crystal  symmetry  case  method  remark  result
WC  P-6m2  Fe migration by the vacancy mechanism, on W's site, paired with a vacancy of W  optB86b-vdW on r²SCAN geometries  -  Fe magnetic moment in the lowest-energy configuration 0 μ_B
WN  Pm-3m  Fe_{N} defect  optB86b-vdW on r²SCAN geometries  -  μ(Fe) 2.04 μ_B
TiSi  Pnma  Fe_{Si} defect  PBEsol on r²SCAN geometries  -  μ(Fe) 0.8 μ_B
Ti  P6_3/mmc  iron on the titanium sublattice at the γus configuration for (10-10) slip by 1/3[-12-10]  r2SCAN  this method probably overstates the magnetism  μ(Fe) at the nearest site to the fault plane 2.63 μ_B; μ(Fe) far from the fault 2.90 μ_B
Ta2C  P-3m1  Fe diffusion via vacancies, on Ta's site, paired with a vacancy of Ta  optB86b-vdW on r²SCAN geometries  -  m_Fe at the TS 1.46 μ_B
Ta  P4_2/mnm  Fe_{Ta} defect, the lowest of the inequivalent sites  PBEsol on r²SCAN geometries  -  μ(Fe) 0 μ_B